Calculated properties

When FeSi-type ruthenium monosilicide (P2$_{1}$3, cubic) is calculated with DFT-LDA, the energy relative to the CsCl type structure is 11.62 meV/atom.
We ran DFT (PBEsol) on AuSn$_{3}$ (Pm$\bar{3}$m, cubic) (remark: without LO-TO splitting) and found that its top optical phonon is 122 cm-1.